hexagonal titanium cobalt selenide Ti6CoSe2(10-10) surface in P-62m, No. 189, 17.8-Å-thick slab
functional: r2SCAN
WF: 3.4 eV